- Pt$_3$Cu$_4$ in R3m, biaxially strained by +1.5% in the (10-10) plane: EAM (force field) strain energy 3.602 meV atom⁻¹, mean biaxial stress (tension positive) 2.905 GPa
- C$_2$H$_8$N$_2$ in P2$_1$/c, external pressure of 1 GPa: DSH theoretical bandgap energy 8.12 eV
- Sr$_2$TiPbO$_6$ in R-3: GGA-PBEsol direction-averaged optical dielectric constant 5.867, directionally averaged long-wavelength refractive index 2.422, refractive index difference n$_e$ − n$_o$ -0.035
- TaPt$_2$Al$_3$ in P4/mmm: GGA-PBEsol mean density of states in a window of roughly ±0.2 eV centred on E$_F$ 0.400 states/eV per atom
- OsReO$_6$, atomically thin sheet, under an in-plane biaxial strain of +1.6%: r²SCAN mean density of states in a window of roughly ±0.2 eV centred on E$_F$ 0.283 states/eV per atom, spin polarization near E$_F$ 29.66 %, highest spin moment of any atom 0.684 μ_B, mean in-plane 2D stress (positive = tensile) 5.333 N/m
- Fe$_5$In in P-3m1: PET-OMat-S (machine-learned potential) E$_{form}$ 0.12 eV atom⁻¹
- H$_3$Te$_2$ in P1: DFT-LDA (remark: doubtful: it includes the strain energy of another functional's geometry) E$_{form}$ 0.16 eV atom⁻¹
- HfTiNi in Pnma: GGA-PBEsol bulk modulus K 149 GPa
- Ba$_3$Y$_2$MoO$_9$ in P-3m1: r²SCAN (remark: doubtful) average electron effective mass 1.07 m₀
- Mg$_2$PbCl$_6$ in P-31m, biaxially strained by -1.5% in the (0001) plane: PET-OMAD-S (machine-learned potential) strain energy 2.006 meV atom⁻¹, mean biaxial stress (tension positive) -0.870 GPa
- In$_3$AlSb$_3$P in P3m1: r²SCAN volume per atom 31.3 Å3/atom
- Zr2Nb2FeCo in P4212: PET-OMat-S (machine-learned potential) bulk modulus K 140 GPa